DFT results

## amorphous In-Ga-Zn oxide (In:Ga:Zn = 1:2:1), O atom (bonded to 1 In, 1 Ga and 2 Zn; 3.92 Å from the defect) at interstitial H (charge -1; as H on metal; nearest metals Ga at 1.6 Å, Ga at 1.8 Å, Ga at 2.8 Å, In at 3.0 Å and Ga at 3.2 Å)
LAK on r2SCAN geometries results
remark: such values missed their lab check; a learned potential made the glass; usually not the lowest form at this charge
¹⁷O quadrupolar coupling constant C_Q: -2.36 MHz

## amorphous Ga-Zn oxide (Ga:Zn = 5:1), O atom (bonded to 2 Ga and 1 Zn; 3.60 Å from the defect) at interstitial H (charge -1; as a hydroxyl; nearest metals Zn at 2.5 Å, Ga at 2.5 Å, Zn at 2.6 Å, Ga at 2.8 Å and Ga at 3.0 Å)
DFT (r2SCAN) results
remark: such values missed their lab check; a learned potential made the glass; metals trap two of the electrons
¹⁷O quadrupolar coupling constant C_Q: 6.15 MHz
electric field gradient asymmetry parameter: 0.59

## amorphous indium zinc oxide with an atomic In:Zn ratio of 5:1, O atom (bonded to 4 In; 2.75 Å from the defect) at interstitial H (charge -1; as a hydroxyl; nearest metals In at 2.4 Å, Zn at 2.5 Å, In at 2.7 Å, In at 2.9 Å and In at 2.9 Å)
LAK on r2SCAN geometries results
remark: such values missed their lab check; a learned potential made the glass; it may ionize in a larger cell; metals trap two of the electrons, and in HSE06 such forms are almost never as stable as charge +1
¹⁷O quadrupolar coupling constant C_Q: -1.37 MHz

## amorphous In-Ga oxide (In:Ga = 1:2), O atom (bonded to 1 In and 2 Ga; 3.83 Å from the defect) at interstitial H (charge -1; as a hydroxyl; nearest metals Ga at 2.5 Å, Ga at 2.6 Å, In at 2.6 Å, Ga at 2.8 Å and In at 2.8 Å)
HSE06 on r2SCAN geometries results
remark: such values missed their lab check; a learned potential made the glass; metals trap two of the electrons, and in HSE06 such forms are almost never as stable as charge +1; includes a lasting rearrangement of the glass
¹⁷O quadrupolar coupling constant C_Q: 5.63 MHz

## amorphous In-Ga-Zn-O (In:Ga:Zn = 2:3:1), O atom (bonded to 3 Ga; 2.87 Å from the defect) at interstitial H (charge -1; as H on metal; nearest metals Ga at 1.5 Å, Ga at 2.4 Å, Ga at 2.8 Å, Ga at 3.1 Å and Ga at 3.3 Å)
HSE06 on r2SCAN geometries results
remark: such values missed their lab check; a learned potential made the glass; usually not the lowest form at this charge; includes a lasting rearrangement of the glass
¹⁷O quadrupolar coupling constant C_Q: 5.93 MHz

## amorphous In-Ga-Zn oxide (In:Ga:Zn = 1:4:1), O atom (bonded to 2 Ga and 1 Zn; 2.26 Å from the defect) at interstitial H (charge +1; as a hydroxyl; nearest metals Ga at 2.4 Å, Ga at 2.6 Å, In at 2.6 Å, Zn at 2.8 Å and In at 3.3 Å)
HSE06 on r2SCAN geometries results
remark: such values missed their lab check; a learned potential made the glass; includes a lasting rearrangement of the glass
¹⁷O quadrupolar coupling constant C_Q: 3.83 MHz

## amorphous gallium zinc oxide with an atomic Ga:Zn ratio of 2:1, O atom (bonded to 2 Ga and 1 Zn; 3.13 Å from the defect) at an O vacancy (charge +2; the missing O was bonded to 2 Ga and 2 Zn; nearest metals Ga at 2.1 Å, Zn at 2.2 Å, Ga at 2.4 Å, Ga at 3.5 Å and Zn at 3.5 Å)
HSE06 on r2SCAN geometries results
remark: such values missed their lab check; a learned potential made the glass; includes a lasting rearrangement of the glass
¹⁷O quadrupolar coupling constant C_Q: 5.97 MHz

## amorphous In2O3, O atom (bonded to 4 In at 2.13 to 2.36 Å), sample 5, generated by quenching, no defect introduced
DFT (r2SCAN) results
remark: such values missed their lab check; a learned potential made the glass
¹⁷O quadrupolar coupling constant C_Q: 1.96 MHz
electric field gradient asymmetry parameter: 0.73